Simulation summary

r2SCAN+rVV10 gives the etch step (*CH2)SiF2(CH3) + HCl(g) → *CH3 + SiClF2(CH3)(g) (HCl breaking the last Si-C back bond) on OH-terminated SiO2(101) (α-cristobalite, single silanols, 4.9 OH nm⁻²) (cell area 1.63 nm²) a highest occupied level of the slab (before the step, relative to vacuum) of -8.06 eV, a lowest unoccupied level of the slab (before the step, relative to vacuum) of -1.51 eV and a change in the cell's outward dipole (at the transition state, from the surface before the step) of -0.22 e Å. r2SCAN+rVV10 predicts that the reaction SnCl2(g) + H* → SnHCl2* (insertion in a surface bond) at a surface Si atom on H-terminated Si(001)-(2×1) (cell area 2.36 nm²) (remark: its k-points omit Γ, so the gap may be too wide) has a highest occupied level of the slab (before the step, relative to vacuum) of -5.38 eV and a lowest unoccupied level of the slab (before the step, relative to vacuum) of -3.40 eV.